Calculated properties

optB88-vdW on rev-vdW-DF2 geometries run on bare Ag(111), ordered monolayer of the thiol C11H22S (R-SH → RS* + ½ H2, R = undec-10-enyl) (remark: not checked against measurements; without the metal adatoms that real thiolates bind; a small difference, which magnifies errors) finished: reaction energy per added molecule (on going from 3.97 to 4.63 per nm², negative if favourable) = -2.1 eV, reaction energy per added molecule (on going from 4.63 to 5.56 per nm², negative if favourable) = -1.2 eV
BEEF-vdW on rev-vdW-DF2 geometries run on H-passivated diamond(111) surface, with every outermost C atom capped by one H, ordered monolayer of the alkyne C20H38 (C-H* + R-C≡CH → C-CH=CHR*, R = octadecyl) (remark: not checked against measurements; a small difference, which magnifies errors) finished: reaction energy per added molecule (on going from 3.65 to 4.56 per nm², negative if favourable) = -1.6 eV, reaction energy per added molecule (on going from 4.56 to 5.21 per nm², negative if favourable) = -2.5 eV
rev-vdW-DF2 run on bare tetragonal SrTiO3(001), SrO-ended, ordered monolayer of the sulfonic acid C4H10O3S (R-SO3H → RSO3* + H*, R = butyl, H* on a surface anion) (remark: not checked against measurements; a small difference, which magnifies errors) finished: reaction energy per added molecule (on going from 2.20 to 3.30 per nm², negative if favourable) = -2.9 eV, reaction energy per added molecule (on going from 3.30 to 4.95 per nm², negative if favourable) = -1.8 eV
BEEF-vdW on rev-vdW-DF2 geometries run on bare rutile TiO2(110), ordered monolayer of the amine C6H7N (R-NH2 → RNH2*, R = phenyl) (remark: not checked against measurements; sensitive to the slab's thickness; a small difference, which magnifies errors; at one density or more, not every molecule is bonded to the surface) finished: reaction energy per added molecule (on going from 3.49 to 5.23 per nm², negative if favourable) = -0.5 eV
rev-vdW-DF2 run on (110) face of bare tungsten, ordered monolayer of the carboxylic acid C7HF5O2 (R-COOH → RCOO* + ½ H2, R = pentafluorophenyl) (remark: not checked against measurements; a small difference, which magnifies errors; at one density or more, a carboxylate has bent over, and binds through its carbon too) finished: reaction energy per added molecule (on going from 2.83 to 3.54 per nm², negative if favourable) = -3.0 eV, reaction energy per added molecule (on going from 3.54 to 4.04 per nm², negative if favourable) = -2.7 eV
BEEF-vdW on rev-vdW-DF2 geometries run on (110) face of bare niobium, ordered monolayer of the thiol C8H18S (R-SH → RS* + ½ H2, R = octyl) (remark: not checked against measurements; a small difference, which magnifies errors) finished: reaction energy per added molecule (on going from 3.72 to 4.34 per nm², negative if favourable) = -2.9 eV, reaction energy per added molecule (on going from 4.34 to 5.21 per nm², negative if favourable) = -0.9 eV
r2SCAN+rVV10 on rev-vdW-DF2 geometries run on β-Si3N4(0001) substrate with 6.0 OH sites/nm² and 6.0 NH sites/nm², ordered monolayer of the silanetriol C7H10O3Si (O-H* + R-Si(OH)3 → O-Si(OH)2R* + H2O, R = benzyl) (remark: not checked against measurements; the silanes aren't cross-linked; the uncoated surface has a lower, rebuilt form; a small difference, which magnifies errors) finished: reaction energy per added molecule (on going from 2.00 to 4.00 per nm², negative if favourable) = -0.8 eV
BEEF-vdW on rev-vdW-DF2 geometries run on (111) face of bare iridium, ordered monolayer of the phosphonic acid C12H24F3O3P (R-PO(OH)2 → RPO3H* + ½ H2, R = 12,12,12-trifluorododecyl) (remark: not checked against measurements; a thicker slab probably binds a little more strongly; a small difference, which magnifies errors) finished: reaction energy per added molecule (on going from 3.14 to 3.93 per nm², negative if favourable) = -1.3 eV, reaction energy per added molecule (on going from 3.93 to 4.49 per nm², negative if favourable) = -1.5 eV
r2SCAN+rVV10 on rev-vdW-DF2 geometries run on bare ZrN(100), ordered monolayer of the thiol C4H10S (R-SH → RS* + ½ H2, R = butyl) (remark: not checked against measurements; a small difference, which magnifies errors) finished: reaction energy per added molecule (on going from 3.18 to 3.82 per nm², negative if favourable) = -2.3 eV, reaction energy per added molecule (on going from 3.82 to 4.77 per nm², negative if favourable) = -2.2 eV
optB88-vdW on rev-vdW-DF2 geometries run on bare Pt(111), ordered monolayer of the sulfonic acid C6H6O3S (R-SO3H → RSO3* + ½ H2, R = phenyl) (remark: not checked against measurements; a small difference, which magnifies errors; at one density or more, includes a rearrangement of the surface) finished: reaction energy per added molecule (on going from 3.75 to 4.28 per nm², negative if favourable) = -1.5 eV, reaction energy per added molecule (on going from 4.28 to 5.00 per nm², negative if favourable) = -1.5 eV
optB88-vdW on rev-vdW-DF2 geometries run on bare θ-TaN(0001), ending in Ta, ordered monolayer of the carboxylic acid C11H5F17O2 (R-COOH → RCOO* + ½ H2, R = 1H,1H,2H,2H-perfluorodecyl) (remark: not checked against measurements; the uncoated surface has a lower, rebuilt form; a small difference, which magnifies errors; at one density or more, a carboxylate has bent over, and binds through its carbon too) finished: reaction energy per added molecule (on going from 2.69 to 3.36 per nm², negative if favourable) = -5.1 eV, reaction energy per added molecule (on going from 3.36 to 3.84 per nm², negative if favourable) = -1.7 eV
rev-vdW-DF2 run on adsorbate-free RuAl(110), ordered monolayer of the alkyne C14H26 (R-C≡CH → RCC* + ½ H2, R = dodecyl) (remark: not checked against measurements; r2SCAN+rVV10's magnetism here may be an artefact; a small difference, which magnifies errors) finished: reaction energy per added molecule (on going from 3.19 to 3.99 per nm², negative if favourable) = -3.7 eV, reaction energy per added molecule (on going from 3.99 to 5.32 per nm², negative if favourable) = -2.1 eV
BEEF-vdW on rev-vdW-DF2 geometries run on adsorbate-free GaN(10-10), ordered monolayer of the alcohol C4H10O (R-OH → RO* + H*, R = butyl, H* on a surface anion) (remark: not checked against measurements; a small difference, which magnifies errors) finished: reaction energy per added molecule (on going from 2.43 to 3.04 per nm², negative if favourable) = -3.2 eV, reaction energy per added molecule (on going from 3.04 to 4.06 per nm², negative if favourable) = -2.0 eV
BEEF-vdW on rev-vdW-DF2 geometries run on bare Ni(111), ordered monolayer of the alkyne C10H18 (R-C≡CH → RCC* + ½ H2, R = octyl) (remark: not checked against measurements; a small difference, which magnifies errors) finished: reaction energy per added molecule (on going from 3.85 to 4.81 per nm², negative if favourable) = -2.1 eV, reaction energy per added molecule (on going from 4.81 to 5.50 per nm², negative if favourable) = -0.5 eV
optB88-vdW on rev-vdW-DF2 geometries run on bare β-Mo2N-type tetragonal W2N(001), ordered monolayer of the carboxylic acid C9H18O2 (R-COOH → RCOO* + ½ H2, R = octyl) (remark: not checked against measurements; the uncoated surface has a lower, rebuilt form; a small difference, which magnifies errors) finished: reaction energy per added molecule (on going from 3.64 to 5.46 per nm², negative if favourable) = -4.2 eV
optB88-vdW on rev-vdW-DF2 geometries run on clean monoclinic ZrO2(-111), ordered monolayer of the thiol C6H5F9S (R-SH → RS* + H*, R = 1H,1H,2H,2H-perfluorohexyl, H* on a surface anion) (remark: not checked against measurements; a small difference, which magnifies errors; at one density or more, protons moved, so the layer isn't quite the equation's product) finished: reaction energy per added molecule (on going from 2.25 to 3.38 per nm², negative if favourable) = -1.5 eV